First-principles data

Formula, Space group, Case, Method, Result
AgAlO2, I-42d, "(110) surface, 10.5 Å film", r²SCAN, electron affinity 4.7 eV
Sr2AcYO4I2, #38, -, r²SCAN, formation energy -3.1 eV/atom
Ca3AsClBr2, #123, "Ge substitutional on As, 1 in 4", PET-OMat-S+D3(BJ) (machine-learned potential), substitution energy 2.4 eV
Zr2BiAs, #194, "Sb substitutional on Bi, 1 in 8", HSE06, density of states within about 0.4 eV of the Fermi level 0.251 states/eV per atom